Within r2SCAN+rVV10, tetragonal PtIn₁₆Ga₁₅Sb₃₂ in I-4m2 is found to have a V/N of 31.4 A^3/atom. monoclinic La₂ICl₅ in Cm was studied in hybrid DFT (HSE06), where its calculated smallest direct gap equals 4.77 eV and its calculated band gap with SOC equals 4.56 eV. orthorhombic ScZr₇ in Immm was studied in DFT (r2SCAN), where its rigidity modulus equals 47 GPa and its Young modulus equals 120 GPa. Within BEEF-vdW, on RPBE's structures, the (010) surface of TaB in Cmcm (slab: large) is found to have an adsorption energy ΔE_H calculated with the BEEF-vdW functional of -0.92 eV. orthorhombic Ca₄As₃ in Pbam was studied in r2SCAN+rVV10, where its magnetic moment per atom equals 0.00 μB per atom. Within r2SCAN+U+rVV10, monoclinic NaLiNi₂I₂O₁₂ in P2 is found to have a theoretical density of 4.86 g/cm3 and a decomposition energy ΔE_d (compound minus competing phases) of 72 meV/atom. Within the study of a defect (r2SCAN, against HSE06's band edges), interstitial Mn in rhombohedral BiAlO3 in R3c is found to have an E_f(defect) at E_F = (E_V + E_C)/2 for the most favorable chemical potentials of 2.59 eV and an interstitial formation energy at mid-gap (elemental reference) of 0.47 eV. Within DFT (r2SCAN), monoclinic KErW₂O₈ is found to have a theoretical density of 7.51 g/cm3 and a decomposition energy ΔE_d (compound minus competing phases) of -43 meV/atom.